Simulation summary

When LaB2N3 in Fdd2 is calculated with r²SCAN, the computed least direct gap is 1.54 eV.
When AgBiS2 in Fd-3m is calculated with HSE06, the computed least direct gap is 2.30 eV.
We ran HSE06 on ZnBe3Se4 in I-42m and found that its computed least direct gap is 3.54 eV.
When CaPbF4 in Fd-3m is calculated with HSE06, the computed least direct gap is 5.92 eV, the computed band gap with spin-orbit coupling is 5.53 eV, the density is 5.73 g/cm³ and the energy above competing phases is 24 meV/atom.
When columbite-type MgV2O6 is calculated with HSE06, the computed least direct gap is 3.61 eV.
We ran HSE06 on ZrGeTe3Se in Pmn21 and found that its computed least direct gap is 1.39 eV and its computed band gap with spin-orbit coupling is 1.09 eV.
When Zr2(CN2)N2 in P-3m1 is calculated with HSE06, the computed least direct gap is 3.40 eV.
When PbBiO2I in I4mm is calculated with HSE06, the computed least direct gap is 3.09 eV.
We ran HSE06 on LiNbRhIn in F-43m and found that its computed least direct gap is 1.44 eV.
We ran PBE0 on FeO in C2/c and found that its computed least direct gap is 3.13 eV and its density is 5.87 g/cm³. Measurements on FeO (Fm-3m) find a density of 5.6 g/cm³ (293 K).
When ZnWO4 in P2/c is calculated with HSE06, the computed least direct gap is 4.43 eV.
We ran HSE06 on Bi2ZnPdO6 in P21/c and found that its computed least direct gap is 1.76 eV and its computed band gap with spin-orbit coupling is 1.72 eV.
We ran HSE06 on NaLaPdO3 in C2/m and found that its computed least direct gap is 2.54 eV, its density is 6.13 g/cm³ and its energy above competing phases is 34 meV/atom.
When SbAsF6 in Fdd2 is calculated with PBEsol, the computed least direct gap is 4.59 eV and the computed band gap with spin-orbit coupling is 4.48 eV.
We ran HSE06 on AlCl3 in C2/m and found that its computed least direct gap is 6.67 eV.
We ran HSE06 on CsRb(N3)Br in P4/nmm and found that its computed least direct gap is 5.41 eV.